r2SCAN gives CsKSn2As2 (P3m1) a heat of formation of -0.49 eV per atom.
SevenNet-0 (machine-learned potential) predicts that Au2In5 (C2/m) has a heat of formation of -0.09 eV per atom.
HSE06 predicts that La2HfSn2 (Immm) has a heat of formation of -0.65 eV per atom.
r2SCAN gives Rh5Cu4 (I4/mmm) a heat of formation of 0.10 eV per atom.
MACE-MPA-0 (machine-learned potential) gives MgCdZn4Te6 (Cm) a heat of formation of -0.56 eV per atom.
SevenNet-l3i5 (machine-learned potential) predicts that Co5AuAgIn5 (Cm) has a heat of formation of 0.11 eV per atom.
MS1 predicts that MoCo2Ni (P4/mmm) has a heat of formation of 0.08 eV per atom.
r2SCAN gives Mo4IrRhCu2 (P4/mmm) a heat of formation of 0.08 eV per atom.
r2SCAN+rVV10 predicts that CdGeCl4 (C2/m) has a heat of formation of -1.12 eV per atom.
r2SCAN predicts that PtMnPb2O6 (R-3) has a heat of formation of -1.23 eV per atom.
SevenNet-0 (machine-learned potential) gives CaPb2S3 (P-3m1) a heat of formation of -1.06 eV per atom.
PBEsol predicts that Pd3Pb4 (R-3m) has a heat of formation of -0.20 eV per atom.
r2SCAN predicts that Ag2CuAlTe4 (I-4) has a heat of formation of -0.21 eV per atom.
LDA predicts that BaTaO2 (C2/m) (remark: doubtful: it includes the strain energy of another functional's geometry) has a heat of formation of -2.15 eV per atom.
r2SCAN gives Hf4GaC2Te (P-6m2) a heat of formation of -0.90 eV per atom.
PBEsol predicts that In4Sn4SbP3 (P-43m) has a heat of formation of 0.30 eV per atom.
MACE-MPA-0 (machine-learned potential) gives Cd3PbS2Te2 (R3m) a heat of formation of -0.44 eV per atom.
PET-OMat-S (machine-learned potential) gives Ag3Mn3VS8 (R-3m) a heat of formation of -0.45 eV per atom.
PET-OMat-S (machine-learned potential) predicts that Co3Ti2Si (P-3m1) has a heat of formation of -0.55 eV per atom.
AM05 predicts that Sc4PSe3 (I4/mmm) has a heat of formation of -1.71 eV per atom.
LDA predicts that Mg6AgGa2 (P-62m) (remark: doubtful: it includes the strain energy of another functional's geometry) has a heat of formation of -0.16 eV per atom.
SevenNet-l3i5 (machine-learned potential) predicts that Fe3GaCd2 (P4/mmm) has a heat of formation of 0.18 eV per atom.
BLYP predicts that PtGe3SSe3 (Cm) (remark: doubtful: it includes the strain energy of another functional's geometry) has a heat of formation of -0.09 eV per atom.
HSE06 predicts that IrHgTe4 (P2/m) (remark: doubtful: it includes the strain energy of another functional's geometry) has a heat of formation of -0.20 eV per atom.